| Formula | Space group | Functional | Remark | net spin moment [μB per atom] |
|---|---|---|---|---|
| Nd3InSe6 | P21212 | r²SCAN | 4f moments left out | 0.00 |
| Sn₂Cu₄I | R3̄m | r2SCAN+rVV10 | - | 0.00 |
| ZnMg₃Te₄ | Pmn2₁ | r2SCAN+rVV10 | - | 0.00 |
| NaSrCaSiO4F | Ima2 | r²SCAN | - | 0.00 |
| Zr₁₆Pb₁₅TeO₄₈ | Cm | HSE | - | 0.00 |
| WFeGe | F-43m | r2SCAN+rVV10 | - | 0.00 |
| LiCaMg₄Cr₄Si₅O₂₄As | C2 | r2SCAN+U | - | 0.00 |
| GaHf₂Ge₂Te | Cmcm | r2SCAN+rVV10 | - | 0.00 |
| K3Sc7Zr3Se15 | Cm | GGA-PBEsol | - | 0.00 |
| VIr4Zn3 | Pmmn | r²SCAN | - | 0.00 |
| W₃Sn₂O₈ | R3m | HSEsol | - | 0.00 |
| NaInSe2 | R-3m | r2SCAN+rVV10 | - | 0.00 |
| SnLa₃LiTe₃ | Pm3̄m | r2SCAN+rVV10 | - | 0.00 |
| Ga₈Nb₈TiSb₇ | P4mm | r2SCAN+rVV10 | the magnetic order is undecided | 0.00 |
| Ru₃Th₄ | I4̄3d | r²SCAN | - | 0.00 |
| MgK₆I₈ | Fm3̄m | r2SCAN+rVV10 | - | 0.00 |
| Ag₃Os₅Er₈ | Pm3̄m | r²SCAN | 4f moments left out | 0.00 |
| Au₆Tl₄Se₅ | P31m | r2SCAN+rVV10 | - | 0.00 |
| Ga₂₆TlSbAs₂₆ | F4̄3m | r2SCANh | - | 0.00 |
| Mo3Ge2Si4 | Fmmm | r²SCAN | - | 0.00 |
| Mo₂Na₂O₇ | C2/m | r²SCAN | - | 0.00 |
| Ta3W13SnSb | I4mm | r²SCAN | - | 0.00 |
| Zr3Ti3Mo4Te3Se7S10 | P3 | r2SCAN+rVV10 | - | 0.00 |
| LiSiSe₂ | P2/m | r²SCAN | - | 0.00 |
| Au₄Ta₃ | I4/mmm | r²SCAN | - | 0.00 |
| CuTiSi | P6̄2m | r²SCAN | - | 0.00 |
| WO₂F₂ | R3c | r2SCAN+rVV10 | - | 0.00 |
| AlLi₃P₂ | Cmce | r²SCAN | - | 0.00 |
| Hf5C3Bi2 | I4/mmm | r²SCAN | - | 0.00 |
| PaYSb₂ | P4/nmm | r²SCAN | the magnetic order is undecided | 0.00 |
| MoGe₂ | C2/m | LDA | - | 0.00 |
| Pd₃₅Hf₇Te₁₂ | C2/m | r²SCAN | - | 0.00 |